Computed values

monoclinic NpCd$_2$Tl$_3$Se$_6$ in C2/m by r2SCAN+rVV10 -> calculated least direct gap 0.44 eV
wurtzite zinc(II) oxide in P6$_3$mc, valence-band holes by PBEsol on HSE06 bands+SOC -> drift mobility at 300 K 19 cm²/(V s), weighted mobility at 300 K 71 cm²/(V s), diffusion coefficient at 300 K 0.49 cm²/s, momentum relaxation time at 300 K 22 fs, acoustic branches share of resistance to nearest 5 percent 25, modelled highest power factor at 300 K 14 μW/(cm K²)
LaYCo8B2 in P6/mmm by r²SCAN -> field gradient Vzz (B) -0.44 ×10²¹ V/m², field gradient's asymmetry (B) 0.47, quadrupole coupling size (B) 0.427 MHz, highest NQR line (B) 0.221 MHz
monoclinic InIr$_2$Y$_4$Ge$_4$ in C2/m, 193Ir Mössbauer parameters by r²SCAN -> quadrupole splitting (Ir) 2.05 mm/s, field gradient Vzz (Ir) 12.1 ×10²¹ V/m², field gradient's asymmetry (Ir) 0.77
La2Ir in Cmc21 by r²SCAN -> states at Fermi level with spin-orbit coupling 0.63 per eV per atom
rhombohedral Na$_3$VO$_4$·3H$_2$O in R3 by r²SCAN -> rms displacement along one axis at 0 K (Na) 0.067 Å, rms displacement along one axis at 0 K (V) 0.041 Å, rms displacement along one axis at 0 K (O) 0.066 Å, rms displacement along one axis at 0 K (H) 0.130 Å
WCoNi2 in Cmcm by r2SCAN+SOC -> magnetic anisotropy constant 0.87 MJ/m³, magnetic anisotropy energy 0.25 meV per magnetic atom
YCu3(OH)6Cl3 in P-3m1, at 300 K by r²SCAN -> median speed (heat carriers along the worst direction) 2.0 km/s, median lifetime (heat carriers along the worst direction) 2.7 ps